According to rev-vdW-DF2, Pb2Sc2Se5 [P-3m1] has a lattice constant a of 4.051 Å and a lattice constant c of 16.75 Å.
According to LDA, S8Sn3Zr [C2/m] has a theoretical smallest direct gap of 0.782 eV.